DFT results

| Formula | Space group | Method | RPA underestimate of E$_{coh}$ [eV/atom] |
|---|---|---|---|
| phosphorus oxynitride (PON) | I2$_1$2$_1$2$_1$, no. 24 | derived from diffusion Monte Carlo on cohesion (with LDA's fixed nodes) and from the RPA on formation and cohesion (on r2SCAN's orbitals) | 0.22 |
| dolomite calcium magnesium carbonate | R$\bar{3}$, no. 148 | derived from diffusion Monte Carlo on cohesion (with LDA's fixed nodes) and from the RPA on formation and cohesion (on r2SCAN's orbitals) | 0.35 |
| Si$_2$O$_3$Se | Ima2, no. 46 | derived from diffusion Monte Carlo on cohesion (with LDA's fixed nodes) and from the RPA on formation and cohesion (on r2SCAN's orbitals) | 0.31 |
| CaF2 | P42/mnm | derived from diffusion Monte Carlo on cohesion (with LDA's fixed nodes) and from the RPA on formation and cohesion (on r2SCAN's orbitals) | 0.27 |
| SbO(PO4) | C2/c | derived from diffusion Monte Carlo on cohesion (with LDA's fixed nodes) and from the RPA on formation and cohesion (on r2SCAN's orbitals) | 0.28 |
| MgB$_2$C$_2$ | Pnnm, no. 58 | derived from diffusion Monte Carlo on cohesion (with LDA's fixed nodes) and from the RPA on formation and cohesion (on r2SCAN's orbitals) | 0.38 |
| Si3B22C4 | P1 | derived from diffusion Monte Carlo on cohesion (with LDA's fixed nodes) and from the RPA on formation and cohesion (on r2SCAN's orbitals) | 0.40 |